First-principles data

| formula | case | theory | remark | result |
|---|---|---|---|---|
| In-Ga-Zn oxide (amorphous, 3:1:2 metal atomic ratio) | O atom (neighbours Ga at 1.86 Å (which has 4 O), Zn at 1.87 Å (4 O), In at 2.16 Å (5 O); 3.18 Å from the defect) at an O vacancy (charge +1; the missing O was bonded to 1 In and 2 Zn; nearest metals In at 2.0 Å, Zn at 2.1 Å, Zn at 2.2 Å, In at 3.3 Å and Ga at 3.5 Å) | HSE06 on r2SCAN geometries | a learned potential made the glass; this form is never the stable one in HSE06 | local s spin magnetization inside the PAW sphere 0.006 electrons; p-projected spin density integrated over the atomic PAW sphere 0.076 electrons |
| Ga2O3 in the amorphous state | Ga atom (neighbours O at 1.87, 1.92, 1.92, 1.94 and 1.96 Å; nearest metal Ga at 2.84 Å; 4.3 Å from the defect) at interstitial H (charge 0; as a hydroxyl; nearest metals Ga at 2.1 Å, Ga at 2.4 Å, Ga at 2.6 Å, Ga at 2.9 Å and Ga at 3.4 Å) | DFT-r2SCAN | a learned potential made the glass; this form is never the stable one in HSE06 | local s spin magnetization inside the PAW sphere 0.002 electrons; p-projected spin density integrated over the atomic PAW sphere 0.000 electrons; on-site d spin population (PAW sphere) 0.001 electrons |
| InGaZnO4 in the amorphous state | Ga atom (neighbours O at 1.83, 1.85 and 1.89 Å; nearest metal Ga at 3.10 Å; 2.04 Å from the defect) with the most spin in its sphere at an O vacancy (charge +1; the missing O was bonded to 1 In and 3 Ga; nearest metals Ga at 2.0 Å, Ga at 2.3 Å, Ga at 2.4 Å, In at 2.5 Å and Ga at 3.7 Å) | HSE06 on r2SCAN geometries | a learned potential made the glass; it may ionize in a larger cell; this form is never the stable one in HSE06 | local s spin magnetization inside the PAW sphere 0.126 electrons; p-projected spin density integrated over the atomic PAW sphere 0.105 electrons; on-site d spin population (PAW sphere) 0.006 electrons |
| amorphous oxide of In and Zn in the atomic ratio 5:1 | In atom (neighbours O at 2.13, 2.19, 2.20, 2.23 and 2.32 Å; nearest metal In at 3.06 Å; 1.85 Å from the defect) with the most spin in its sphere at an O vacancy (charge +1; the missing O was bonded to 3 In; nearest metals In at 1.9 Å, In at 2.0 Å, In at 2.1 Å, In at 3.5 Å and In at 3.8 Å) | HSE06 on r2SCAN geometries | a learned potential made the glass; it may ionize in a larger cell; this form is never the stable one in HSE06 | local s spin magnetization inside the PAW sphere 0.051 electrons; p-projected spin density integrated over the atomic PAW sphere 0.032 electrons; on-site d spin population (PAW sphere) 0.008 electrons |
| In-Ga-Zn oxide (amorphous, 1:1:2 metal atomic ratio) | In atom (neighbours O at 2.10, 2.11, 2.27 and 2.31 Å; nearest metal Zn at 3.11 Å; 1.95 Å from the defect) with the most spin in its sphere at an O vacancy (charge +1; the missing O was bonded to 2 In and 2 Zn; nearest metals In at 2.0 Å, Zn at 2.0 Å, In at 2.5 Å, Zn at 2.6 Å and Zn at 3.5 Å) | DFT-r2SCAN | a learned potential made the glass; this form is never the stable one in HSE06 | local s spin magnetization inside the PAW sphere 0.150 electrons; p-projected spin density integrated over the atomic PAW sphere 0.113 electrons; on-site d spin population (PAW sphere) -0.001 electrons |
| amorphous oxide of In and Ga in the atomic ratio 1:2 | O atom (neighbours Ga at 1.81 Å (which has 4 O), In at 1.98 Å (4 O); 2.3 Å from the defect) at an O vacancy (charge +1; the missing O was bonded to 2 In and 1 Ga; nearest metals Ga at 1.9 Å, In at 2.1 Å, In at 2.7 Å, Ga at 3.5 Å and Ga at 3.5 Å) | LAK on r2SCAN geometries | a learned potential made the glass; this form is never the stable one in HSE06 | local s spin magnetization inside the PAW sphere 0.004 electrons; p-projected spin density integrated over the atomic PAW sphere 0.044 electrons |
| amorphous In-Zn oxide (In:Zn = 1:1) | O atom (neighbours Zn at 1.93 Å (which has 3 O), Zn at 1.97 Å (4 O), Zn at 1.97 Å (4 O), In at 2.30 Å (6 O); 3.16 Å from the defect) at an O vacancy (charge +1; the missing O was bonded to 2 In and 3 Zn; nearest metals Zn at 1.9 Å, In at 2.2 Å, Zn at 2.4 Å, Zn at 2.6 Å and In at 2.6 Å) | DFT-r2SCAN | a learned potential made the glass; it may ionize in a larger cell; this form is never the stable one in HSE06 | local s spin magnetization inside the PAW sphere 0.004 electrons; p-projected spin density integrated over the atomic PAW sphere 0.046 electrons |
| amorphous In-Zn oxide (In:Zn = 1:2) | Zn atom (neighbours O at 1.98, 1.99, 2.03, 2.07 and 2.20 Å; nearest metal Zn at 2.78 Å; 4.38 Å from the defect) at interstitial H (charge 0; as H on metal; nearest metals Zn at 1.7 Å, Zn at 1.8 Å, Zn at 2.5 Å, Zn at 3.1 Å and In at 3.3 Å) | DFT-r2SCAN | a learned potential made the glass; the structure isn't a minimum in HSE06; this form is never the stable one in HSE06 | local s spin magnetization inside the PAW sphere -0.003 electrons; p-projected spin density integrated over the atomic PAW sphere 0.002 electrons; on-site d spin population (PAW sphere) 0.021 electrons |
| amorphous In-Ga-Zn oxide (In:Ga:Zn = 4:1:1) | In atom (neighbours O at 2.03, 2.10, 2.12 and 2.15 Å; nearest metal In at 3.04 Å; 2.24 Å from the defect) at an O vacancy (charge +1; the missing O was bonded to 4 In; nearest metals In at 1.8 Å, In at 2.1 Å, In at 2.2 Å, In at 2.6 Å and In at 3.6 Å) | LAK on r2SCAN geometries | a learned potential made the glass; this form is never the stable one in HSE06 | local s spin magnetization inside the PAW sphere 0.003 electrons; p-projected spin density integrated over the atomic PAW sphere 0.005 electrons; on-site d spin population (PAW sphere) 0.005 electrons |
| amorphous In-Ga-Zn oxide (In:Ga:Zn = 1:1:4) | Zn atom (neighbours O at 1.94, 1.98 and 2.00 Å; nearest metal Ga at 2.80 Å; 1.84 Å from the defect) at an O vacancy (charge +1; the missing O was bonded to 1 Ga and 2 Zn; nearest metals Zn at 1.8 Å, Ga at 1.9 Å, Zn at 2.3 Å, Zn at 3.5 Å and Zn at 3.6 Å) | LAK on r2SCAN geometries | a learned potential made the glass; this form is never the stable one in HSE06 | local s spin magnetization inside the PAW sphere 0.039 electrons; p-projected spin density integrated over the atomic PAW sphere 0.045 electrons; on-site d spin population (PAW sphere) 0.006 electrons |
| In-Ga-Zn oxide (amorphous, 1:3:2 metal atomic ratio) | In atom (neighbours O at 2.13, 2.16, 2.17 and 2.17 Å; nearest metal Ga at 3.03 Å; 2.0 Å from the defect) with the most spin in its sphere at an O vacancy (charge +1; the missing O was bonded to 2 In and 2 Zn; nearest metals In at 2.0 Å, Zn at 2.1 Å, Zn at 2.3 Å, In at 2.8 Å and Zn at 3.2 Å) | HSE06 on r2SCAN geometries | a learned potential made the glass; this form is never the stable one in HSE06 | local s spin magnetization inside the PAW sphere 0.133 electrons; p-projected spin density integrated over the atomic PAW sphere 0.069 electrons; on-site d spin population (PAW sphere) 0.010 electrons |
| amorphous oxide of Ga and Zn in the atomic ratio 1:1 | Zn atom (neighbours O at 1.90, 1.97 and 1.99 Å; nearest metal Ga at 2.90 Å; 1.87 Å from the defect) with the most spin in its sphere at an O vacancy (charge +1; the missing O was bonded to 1 Ga and 3 Zn; nearest metals Zn at 1.9 Å, Zn at 1.9 Å, Ga at 2.0 Å, Zn at 2.1 Å and Zn at 3.7 Å) | DFT-r2SCAN | a learned potential made the glass; this form is never the stable one in HSE06 | local s spin magnetization inside the PAW sphere 0.031 electrons; p-projected spin density integrated over the atomic PAW sphere 0.034 electrons; on-site d spin population (PAW sphere) 0.008 electrons |
| In-Ga-Zn oxide (amorphous, 2:3:1 metal atomic ratio) | In atom (neighbours O at 2.07, 2.07, 2.16, 2.19 and 2.26 Å; nearest metal Ga at 3.02 Å; 2.3 Å from the defect) at an O vacancy (charge +1; the missing O was bonded to 1 In and 2 Ga; nearest metals Ga at 1.8 Å, In at 2.3 Å, Ga at 2.6 Å, Ga at 3.4 Å and Ga at 3.8 Å) | HSE06 on r2SCAN geometries | a learned potential made the glass; this form is never the stable one in HSE06 | local s spin magnetization inside the PAW sphere 0.014 electrons; p-projected spin density integrated over the atomic PAW sphere 0.009 electrons; on-site d spin population (PAW sphere) 0.003 electrons |
| In-Ga-Zn oxide (amorphous, 5:1:6 metal atomic ratio) | H atom (neighbours Zn at 1.78 Å (which has 4 O), Zn at 1.91 Å (4 O), In at 2.09 Å (5 O), Zn at 2.15 Å (5 O); nearest O at 2.14 and 2.27 Å) with the most spin in its sphere at interstitial H (charge 0; as H on metal; nearest metals Zn at 1.8 Å, Zn at 1.9 Å, In at 2.1 Å, Zn at 2.1 Å and In at 3.2 Å) | HSE06 on r2SCAN geometries | a learned potential made the glass; the structure isn't a minimum in HSE06; this form is never the stable one in HSE06 | local s spin magnetization inside the PAW sphere 0.202 electrons |
| In-Ga-Zn oxide (amorphous, 2:1:3 metal atomic ratio) | In atom (neighbours O at 2.08, 2.09, 2.13, 2.14, 2.33 and 2.64 Å; nearest metal Ga at 3.02 Å; 4.97 Å from the defect) at an O vacancy (charge +1; the missing O was bonded to 1 In and 2 Zn; nearest metals Zn at 1.6 Å, In at 2.0 Å, Zn at 2.5 Å, Zn at 3.3 Å and Zn at 3.4 Å) | LAK on r2SCAN geometries | a learned potential made the glass; the structure isn't a minimum in HSE06; it may ionize in a larger cell; this form is never the stable one in HSE06 | local s spin magnetization inside the PAW sphere 0.003 electrons; p-projected spin density integrated over the atomic PAW sphere 0.001 electrons; on-site d spin population (PAW sphere) 0.000 electrons |
| In-Ga-Zn oxide (amorphous, 2:1:2 metal atomic ratio) | O atom (neighbours Ga at 1.95 Å (which has 5 O), Zn at 2.08 Å (4 O), In at 2.15 Å (4 O), In at 2.46 Å (6 O); 2.68 Å from the defect) at an O vacancy (charge +1; the missing O was bonded to 1 In, 1 Ga and 1 Zn; nearest metals Ga at 1.7 Å, Zn at 2.0 Å, In at 2.1 Å, In at 3.3 Å and Zn at 3.4 Å) | LAK on r2SCAN geometries | a learned potential made the glass; the structure isn't a minimum in HSE06; this form is never the stable one in HSE06 | local s spin magnetization inside the PAW sphere 0.006 electrons; p-projected spin density integrated over the atomic PAW sphere 0.082 electrons |
| In-Ga-Zn oxide (amorphous, 4:2:3 metal atomic ratio) | In atom (neighbours O at 2.11, 2.12, 2.19, 2.21, 2.25 and 2.44 Å; nearest metal Ga at 3.10 Å; 4.38 Å from the defect) at an O vacancy (charge +1; the missing O was bonded to 1 In, 1 Ga and 1 Zn; nearest metals Ga at 1.7 Å, In at 2.3 Å, Zn at 2.4 Å, In at 2.9 Å and Zn at 3.2 Å) | HSE06 on r2SCAN geometries | a learned potential made the glass; it may ionize in a larger cell; this form is never the stable one in HSE06 | local s spin magnetization inside the PAW sphere 0.002 electrons; p-projected spin density integrated over the atomic PAW sphere 0.000 electrons; on-site d spin population (PAW sphere) 0.000 electrons |
| amorphous In-Ga-Zn oxide (In:Ga:Zn = 1:4:1) | In atom (neighbours O at 2.01, 2.04, 2.16, 2.17 and 2.38 Å; nearest metal Ga at 3.00 Å; 2.17 Å from the defect) at an O vacancy (charge +1; the missing O was bonded to 1 In and 2 Ga; nearest metals Ga at 1.8 Å, Ga at 1.9 Å, In at 2.2 Å, Ga at 3.0 Å and Ga at 3.2 Å) | HSE06 on r2SCAN geometries | a learned potential made the glass; this form is never the stable one in HSE06 | local s spin magnetization inside the PAW sphere 0.006 electrons; p-projected spin density integrated over the atomic PAW sphere 0.005 electrons; on-site d spin population (PAW sphere) 0.004 electrons |
| amorphous In-Ga-Zn oxide (In:Ga:Zn = 10:1:1) | Ga atom (neighbours O at 1.78, 1.80 and 1.86 Å; nearest metal Zn at 3.01 Å; 1.8 Å from the defect) at an O vacancy (charge +1; the missing O was bonded to 2 Ga and 1 Zn; nearest metals Ga at 1.8 Å, Ga at 1.9 Å, Zn at 2.1 Å, Ga at 3.2 Å and In at 3.5 Å) | HSE06 on r2SCAN geometries | a learned potential made the glass; it may ionize in a larger cell; this form is never the stable one in HSE06 | local s spin magnetization inside the PAW sphere 0.033 electrons; p-projected spin density integrated over the atomic PAW sphere 0.051 electrons; on-site d spin population (PAW sphere) 0.012 electrons |
| amorphous oxide of In and Ga in the atomic ratio 1:5 | O atom (neighbours Ga at 1.89 Å (which has 3 O), Ga at 1.92 Å (4 O), In at 2.24 Å (6 O); 2.03 Å from the defect) at an O vacancy holding one H (charge 0; as H on metal; the missing O was bonded to 3 Ga; nearest metals Ga at 1.6 Å, Ga at 1.9 Å, Ga at 2.3 Å, Ga at 3.4 Å and Ga at 3.6 Å) | DFT-r2SCAN | a learned potential made the glass; this form is never the stable one in HSE06 | local s spin magnetization inside the PAW sphere 0.007 electrons; p-projected spin density integrated over the atomic PAW sphere 0.067 electrons |
| amorphous oxide of Ga and Zn in the atomic ratio 1:5 | Zn atom (neighbours O at 1.90, 1.99 and 2.06 Å; nearest metal Zn at 2.73 Å; 1.7 Å from the defect) with the most spin in its sphere at an O vacancy (charge +1; the missing O was bonded to 1 Ga and 2 Zn; nearest metals Zn at 1.7 Å, Zn at 1.8 Å, Ga at 2.5 Å, Zn at 2.7 Å and Zn at 2.8 Å) | LAK on r2SCAN geometries | a learned potential made the glass; this form is never the stable one in HSE06 | local s spin magnetization inside the PAW sphere 0.076 electrons; p-projected spin density integrated over the atomic PAW sphere 0.070 electrons; on-site d spin population (PAW sphere) 0.000 electrons |
| amorphous oxide of Ga and Zn in the atomic ratio 5:1 | Ga atom (neighbours O at 1.80, 1.88 and 1.88 Å; nearest metal Ga at 2.67 Å; 1.84 Å from the defect) with the most spin in its sphere at an O vacancy holding one H (charge 0; as H on metal; the missing O was bonded to 3 Ga; nearest metals Ga at 1.5 Å, Ga at 1.8 Å, Ga at 2.1 Å, Ga at 3.2 Å and Ga at 3.7 Å) | LAK on r2SCAN geometries | a learned potential made the glass; this form is never the stable one in HSE06 | local s spin magnetization inside the PAW sphere 0.086 electrons; p-projected spin density integrated over the atomic PAW sphere 0.109 electrons; on-site d spin population (PAW sphere) 0.010 electrons |
| amorphous oxide of Ga and Zn in the atomic ratio 1:2 | O atom (neighbours Ga at 1.85 Å (which has 3 O), Ga at 1.85 Å (4 O), Zn at 2.02 Å (4 O); 5.17 Å from the defect) at an O vacancy holding one H (charge 0; as H on metal; the missing O was bonded to 2 Ga and 2 Zn; nearest metals Ga at 1.8 Å, Zn at 2.6 Å, Zn at 2.8 Å, Zn at 3.3 Å and Ga at 3.4 Å) | HSE06 on r2SCAN geometries | a learned potential made the glass; this form is never the stable one in HSE06 | local s spin magnetization inside the PAW sphere 0.004 electrons; p-projected spin density integrated over the atomic PAW sphere 0.055 electrons |